## Sc3Au2Zn7 (R-3m)
r²SCAN results
mean Bader atomic volume of scandium: 12.5 Å3
mean Bader atomic volume of gold: 22.3 Å3
mean Bader atomic volume of zinc: 17.0 Å3